Task: estimate the DFT-r2SCAN result for wurtzite AlN containing 27.1 at.% scandium relative to total cations ((0001) film at -1% biaxial strain, one quasi-random Al35Sc13N48 cell, single domain) (remark: not checked against measurements).
Answer: elastic stiffness constant C11 337 GPa, elastic stiffness constant C12 153 GPa, elastic stiffness constant C13 131 GPa, elastic stiffness constant C33 271 GPa and elastic stiffness constant C44 98 GPa

Q: What does DFT-HSE06 give for polar orthorhombic (Pca21) HfO2 with N on 3.12% of the anion sites and compensating vacancies on 1.56% of the O sites (stress-free, Hf32O61N2 cell, single domain, axis 1 the long one and 3 along the polarization as counted from fluorite) (remark: not checked against measurements)?
A: The elastic stiffness constant C11 is 387 GPa, the elastic stiffness constant C22 is 418 GPa, the elastic stiffness constant C33 is 423 GPa, the elastic stiffness constant C23 is 136 GPa, the elastic stiffness constant C13 is 112 GPa and the elastic stiffness constant C12 is 147 GPa.

Task: estimate the r²SCAN+rVV10 result for wurtzite GaN co-doped with Zn (8.33% of cation sites) and Zr (8.33% of cation sites) (stress-free, one quasi-random Ga40Zn4Zr4N48 cell, single domain) (remark: not checked against measurements).
Answer: elastic stiffness constant C11 326 GPa, elastic stiffness constant C12 139 GPa, elastic stiffness constant C13 108 GPa, elastic stiffness constant C33 335 GPa and elastic stiffness constant C44 84 GPa

Task: estimate the DFT-r2SCAN result for wurtzite AlN containing 4.17 at.% ytterbium relative to total cations (stress-free, one quasi-random Al46Yb2N48 cell, single domain) (remark: not checked against measurements).
Answer: elastic stiffness constant C11 384 GPa, elastic stiffness constant C12 137 GPa, elastic stiffness constant C13 110 GPa, elastic stiffness constant C33 356 GPa and elastic stiffness constant C44 116 GPa

Q: What does DFT-r2SCAN give for polar orthorhombic (Pca21) ZrO2 with In on 12.5% of the cation sites and compensating vacancies on 3.12% of the O sites (stress-free, one quasi-random Zr28In4O62 cell, single domain, axis 1 the long one and 3 along the polarization as counted from fluorite) (remark: not checked against measurements)?
A: The elastic stiffness constant C11 is 305 GPa, the elastic stiffness constant C22 is 359 GPa, the elastic stiffness constant C33 is 354 GPa, the elastic stiffness constant C23 is 124 GPa, the elastic stiffness constant C13 is 92 GPa and the elastic stiffness constant C12 is 124 GPa.

Q: What does DFT (LDA) give for wurtzite GaN containing 33.3 at.% antimony relative to total cations (stress-free, one quasi-random Ga32Sb16N48 cell, single domain) (remark: not checked against measurements)?
A: The elastic stiffness constant C11 is 220 GPa, the elastic stiffness constant C12 is 92 GPa, the elastic stiffness constant C13 is 95 GPa, the elastic stiffness constant C33 is 166 GPa and the elastic stiffness constant C44 is 48 GPa.

Q: What does DFT-r2SCAN give for wurtzite GaN containing 16.7 at.% boron relative to total cations ((0001) film at -3% biaxial strain, one quasi-random Ga40B8N48 cell, single domain) (remark: not checked against measurements)?
A: The elastic stiffness constant C11 is 468 GPa, the elastic stiffness constant C12 is 190 GPa, the elastic stiffness constant C13 is 112 GPa, the elastic stiffness constant C33 is 459 GPa and the elastic stiffness constant C44 is 104 GPa.

Task: estimate the DFT (LDA) result for polar orthorhombic (Pca21) ZrO2 with Sr on 3.12% of the cation sites and compensating vacancies on 1.56% of the O sites ((001) film at -2% biaxial strain, one quasi-random Zr31SrO63 cell, single domain, axis 1 the long one and 3 along the polarization as counted from fluorite) (remark: not checked against measurements).
Answer: elastic stiffness constant C11 430 GPa, elastic stiffness constant C22 366 GPa, elastic stiffness constant C33 389 GPa, elastic stiffness constant C23 140 GPa, elastic stiffness constant C13 148 GPa and elastic stiffness constant C12 200 GPa

Task: estimate the DFT-r2SCAN result for polar orthorhombic (Pca21) ZrO2 with Gd on 6.25% of the cation sites, Ti on 3.12% of the cation sites and compensating vacancies on 1.56% of the O sites (stress-free, one quasi-random Zr29Gd2TiO63 cell, single domain, axis 1 the long one and 3 along the polarization as counted from fluorite) (remark: not checked against measurements).
Answer: elastic stiffness constant C11 286 GPa, elastic stiffness constant C22 359 GPa, elastic stiffness constant C33 365 GPa, elastic stiffness constant C23 115 GPa, elastic stiffness constant C13 83 GPa and elastic stiffness constant C12 107 GPa

Task: estimate the DFT (LDA) result for vacancy-compensated Be-doped Pca2₁ ZrO₂, Be on 6.25% of cation sites and vacancies on 3.12% of O sites (stress-free, one quasi-random Zr30Be2O62 cell, single domain, axis 1 the long one and 3 along the polarization as counted from fluorite) (remark: not checked against measurements).
Answer: elastic stiffness constant C11 359 GPa, elastic stiffness constant C22 352 GPa, elastic stiffness constant C33 349 GPa, elastic stiffness constant C23 123 GPa, elastic stiffness constant C13 115 GPa and elastic stiffness constant C12 144 GPa

Task: estimate the DFT-PBEsol result for wurtzite GaN containing 33.3 at.% lutetium relative to total cations ((0001) film at -3% biaxial strain, one quasi-random Ga32Lu16N48 cell, single domain) (remark: not checked against measurements).
Answer: elastic stiffness constant C11 266 GPa, elastic stiffness constant C12 145 GPa, elastic stiffness constant C13 124 GPa, elastic stiffness constant C33 271 GPa and elastic stiffness constant C44 49 GPa

Q: What does DFT-r2SCAN give for wurtzite Al₀.₇₅Sc₀.₂₅N containing 2.08 at.% lanthanum relative to total cations (stress-free, one quasi-random Al35Sc12LaN48 cell, single domain) (remark: not checked against measurements)?
A: The elastic stiffness constant C11 is 316 GPa, the elastic stiffness constant C12 is 142 GPa, the elastic stiffness constant C13 is 124 GPa, the elastic stiffness constant C33 is 251 GPa and the elastic stiffness constant C44 is 99 GPa.

Task: estimate the r²SCAN+rVV10 result for Hf-doped wurtzite GaN with Hf on 12.5% of cation sites and charge-compensating vacancies on 4.17% of cation sites (stress-free, one quasi-random Ga40Hf6N48 cell, single domain) (remark: not checked against measurements).
Answer: elastic stiffness constant C11 306 GPa, elastic stiffness constant C12 133 GPa, elastic stiffness constant C13 103 GPa, elastic stiffness constant C33 291 GPa and elastic stiffness constant C44 84 GPa

Q: What does DFT-PBEsol give for wurtzite AlN with Sc on 8.33% of the cation sites ((0001) film at -1% biaxial strain, one quasi-random Al44Sc4N48 cell, single domain) (remark: not checked against measurements)?
A: The elastic stiffness constant C11 is 366 GPa, the elastic stiffness constant C12 is 152 GPa, the elastic stiffness constant C13 is 119 GPa, the elastic stiffness constant C33 is 331 GPa and the elastic stiffness constant C44 is 101 GPa.

Task: estimate the r²SCAN+rVV10 result for Si-doped wurtzite AlN with Si on 6.25% of cation sites and charge-compensating vacancies on 2.08% of cation sites ((0001) film at +2% biaxial strain, one quasi-random Al44Si3N48 cell, single domain) (remark: not checked against measurements).
Answer: elastic stiffness constant C11 360 GPa, elastic stiffness constant C12 107 GPa, elastic stiffness constant C13 102 GPa, elastic stiffness constant C33 316 GPa and elastic stiffness constant C44 126 GPa

Q: What does r²SCAN+rVV10 give for Ge-doped wurtzite Zn₀.₆₇Mg₀.₃₃O with Ge on 2.08% of cation sites and charge-compensating vacancies on 2.08% of cation sites (stress-free, one quasi-random Zn30Mg16GeO48 cell, single domain) (remark: not checked against measurements)?
A: The elastic stiffness constant C11 is 196 GPa, the elastic stiffness constant C12 is 117 GPa, the elastic stiffness constant C13 is 100 GPa, the elastic stiffness constant C33 is 171 GPa and the elastic stiffness constant C44 is 41 GPa.

Task: estimate the r²SCAN+rVV10 result for wurtzite AlN containing 16.7 at.% lanthanum relative to total cations (stress-free, one quasi-random Al40La8N48 cell, single domain) (remark: not checked against measurements).
Answer: elastic stiffness constant C11 287 GPa, elastic stiffness constant C12 133 GPa, elastic stiffness constant C13 105 GPa, elastic stiffness constant C33 310 GPa and elastic stiffness constant C44 80 GPa

Task: estimate the r²SCAN+rVV10 result for wurtzite Al₀.₆₇Sc₀.₃₃N containing 8.33 at.% lanthanum relative to total cations ((0001) film at +3% biaxial strain, one quasi-random Al28Sc16La4N48 cell, single domain) (remark: not checked against measurements).
Answer: elastic stiffness constant C11 232 GPa, elastic stiffness constant C12 122 GPa, elastic stiffness constant C13 123 GPa, elastic stiffness constant C33 162 GPa and elastic stiffness constant C44 98 GPa

Task: estimate the DFT-HSE06 result for wurtzite AlN with an Y cation site fraction of 25% and every dopant column along c fully occupied (stress-free, Al36Y12N48 cell, single domain) (remark: not checked against measurements).
Answer: elastic stiffness constant C11 280 GPa, elastic stiffness constant C12 136 GPa, elastic stiffness constant C13 108 GPa, elastic stiffness constant C33 280 GPa and elastic stiffness constant C44 91 GPa

Task: estimate the DFT-r2SCAN result for polar orthorhombic (Pca21) ZrO2 with Y on 6.25% of the cation sites and compensating vacancies on 1.56% of the O sites ((111) film at -3% biaxial strain, one quasi-random Zr30Y2O63 cell, single domain, axis 1 the long one and 3 along the polarization as counted from fluorite) (remark: not checked against measurements).
Answer: elastic stiffness constant C11 387 GPa, elastic stiffness constant C22 394 GPa, elastic stiffness constant C33 390 GPa, elastic stiffness constant C23 136 GPa, elastic stiffness constant C13 146 GPa and elastic stiffness constant C12 178 GPa

Q: What does DFT (LDA) give for vacancy-compensated Lu-doped Pca2₁ ZrO₂, Lu on 12.5% of cation sites and vacancies on 3.12% of O sites (stress-free, one quasi-random Zr28Lu4O62 cell, single domain, axis 1 the long one and 3 along the polarization as counted from fluorite) (remark: not checked against measurements; the polar phase is strongly distorted; the atoms moved further after the cell was relaxed, which leaves some stress)?
A: The elastic stiffness constant C11 is 302 GPa, the elastic stiffness constant C22 is 402 GPa, the elastic stiffness constant C33 is 370 GPa, the elastic stiffness constant C23 is 143 GPa, the elastic stiffness constant C13 is 90 GPa and the elastic stiffness constant C12 is 156 GPa.

Task: estimate the r²SCAN+rVV10 result for wurtzite GaN containing 8.33 at.% scandium relative to total cations ((0001) film at +3% biaxial strain, one quasi-random Ga44Sc4N48 cell, single domain) (remark: not checked against measurements).
Answer: elastic stiffness constant C11 293 GPa, elastic stiffness constant C12 99 GPa, elastic stiffness constant C13 95 GPa, elastic stiffness constant C33 292 GPa and elastic stiffness constant C44 97 GPa

Q: What does DFT-HSE06 give for wurtzite GaN co-doped with Ca (12.5% of cation sites) and Ti (12.5% of cation sites) (stress-free, one quasi-random Ga36Ca6Ti6N48 cell, single domain) (remark: not checked against measurements)?
A: The elastic stiffness constant C11 is 284 GPa, the elastic stiffness constant C12 is 130 GPa, the elastic stiffness constant C13 is 106 GPa, the elastic stiffness constant C33 is 275 GPa and the elastic stiffness constant C44 is 78 GPa.

Task: estimate the r²SCAN+rVV10 result for wurtzite AlN co-doped with Ca (8.33% of cation sites) and Ti (8.33% of cation sites) ((0001) film at -3% biaxial strain, one quasi-random Al40Ca4Ti4N48 cell, single domain) (remark: not checked against measurements).
Answer: elastic stiffness constant C11 378 GPa, elastic stiffness constant C12 174 GPa, elastic stiffness constant C13 125 GPa, elastic stiffness constant C33 372 GPa and elastic stiffness constant C44 86 GPa